Calculated properties

r²SCAN predicts that AlAg [Cmme, No. 67] has a resistivity at 300 K of 9.7 μΩ cm.